Simulation summary

Measurements on EuB6 (Pm-3m) find a work function of 4.9 eV (thermionic emission). Calculations on a (100)-oriented EuB6 surface [Pm-3m, #221] (a half layer of Eu termination above B) with DFT (r2SCAN) yield a work function of 2.74 eV.
With DFT (r2SCAN), we obtain for a (001)-oriented La2PdCu surface [Amm2, #38] (La termination above Cu) a work function of 2.52 eV.